{"compound": "dissociative electron ionisation of an isolated GeOF molecule into GeF⁺, atomic oxygen and 2 outgoing electrons", "method": "B2GP-PLYP-D3(BJ)//ωB97X-D3(BJ)", "remark": "not checked against measurements", "thermochemical threshold at 0 K [eV]": 11.30}
{"compound": "ionizing collision of an electron with a free FeOBr₂ molecule producing FeOBr + Br⁺ + 2e", "method": "B2GP-PLYP-D3(BJ)//ωB97X-D3(BJ)", "remark": "not checked against measurements; the double hybrid and the other functionals disagree; spin-contaminated", "thermochemical threshold at 0 K [eV]": 12.44}
{"compound": "the gas-phase dissociative ionization e⁻ + BCl3(OMe2) → BCl2(OMe2)⁺ + Cl + 2 e⁻", "method": "r2SCAN-D4//ωB97X-D3(BJ)", "remark": "not checked against measurements", "thermochemical threshold at 0 K [eV]": 10.12}
{"compound": "gas-phase dissociative ionization e⁻ + Zr(SiMe3)Cl3 → ZrCl3⁺ + SiMe3 + 2 e⁻", "method": "ωB97M-V//ωB97X-D3(BJ)", "remark": "not checked against measurements", "thermochemical threshold at 0 K [eV]": 10.32}
{"compound": "the gas-phase dissociative electron attachment e⁻ + LaO(OH) → La(OH) + O⁻", "method": "CCSD(T)//ωB97X-D3(BJ)", "remark": "not checked against measurements", "thermochemical threshold at 0 K [eV]": 5.74}
{"compound": "gas-phase dissociative ionization e⁻ + BMeBr2 → BBr2 + CH3⁺ + 2 e⁻", "method": "ωB97M-V//ωB97X-D3(BJ)", "remark": "not checked against measurements", "thermochemical threshold at 0 K [eV]": 14.31}
{"compound": "ionizing collision of an electron with a free AuF₂ molecule producing AuF + F⁺ + 2e", "method": "r2SCAN-D4//ωB97X-D3(BJ)", "remark": "not checked against measurements; includes a large, rough spin-orbit shift", "thermochemical threshold at 0 K [eV]": 21.13}
{"compound": "the gas-phase dissociative ionization e⁻ + Ga(iPr)2 → Ga(iPr)⁺ + iPr + 2 e⁻", "method": "r2SCAN-D4//ωB97X-D3(BJ)", "remark": "not checked against measurements", "thermochemical threshold at 0 K [eV]": 7.97}
{"compound": "EI fragmentation RhBr(CO)₂ + e⁻ → [CO]⁺ + RhBr(CO) + 2e⁻ (gas phase)", "method": "ωB97M-V//ωB97X-D3(BJ)", "remark": "not checked against measurements", "thermochemical threshold at 0 K [eV]": 15.85}
{"compound": "the gas-phase dissociative ionization e⁻ + GeEt2Cl2 → GeEt2Cl + Cl⁺ + 2 e⁻", "method": "B2GP-PLYP-D3(BJ)//ωB97X-D3(BJ)", "remark": "not checked against measurements", "thermochemical threshold at 0 K [eV]": 17.18}
{"compound": "the gas-phase ion-pair formation e⁻ + AlH(NiPr2) → Al(NiPr2)⁺ + H⁻ + e⁻", "method": "PBE0-D3(BJ)//ωB97X-D3(BJ)", "remark": "not checked against measurements", "thermochemical threshold at 0 K [eV]": 8.44}
{"compound": "dissociative electron ionisation of an isolated SiFClBrI molecule into SiFClBr⁺, atomic iodine and 2 outgoing electrons", "method": "PBE0-D3(BJ)//ωB97X-D3(BJ)", "remark": "not checked against measurements", "thermochemical threshold at 0 K [eV]": 11.24}
{"compound": "gas-phase dissociative electron attachment e⁻ + Hf(NH2)(NMe2)2 → Hf(NMe2)2 + NH2⁻", "method": "ωB97M-V//ωB97X-D3(BJ)", "remark": "not checked against measurements", "thermochemical threshold at 0 K [eV]": 3.54}
{"compound": "gas-phase DEA reaction CI₄ + e⁻ → CI₃ + I⁻", "method": "ωB97M-V//ωB97X-D3(BJ)", "remark": "not checked against measurements", "thermochemical threshold at 0 K [eV]": -1.38}
{"compound": "gas-phase ion-pair formation e⁻ + HfH(NMe2)2 → Hf(NMe2)2⁺ + H⁻ + e⁻", "method": "PBE0-D3(BJ)//ωB97X-D3(BJ)", "remark": "not checked against measurements", "thermochemical threshold at 0 K [eV]": 8.07}
{"compound": "EI fragmentation SiO(OH) + e⁻ → [OH]⁺ + SiO + 2e⁻ (gas phase)", "method": "r2SCAN-D4//ωB97X-D3(BJ)", "remark": "not checked against measurements", "thermochemical threshold at 0 K [eV]": 15.84}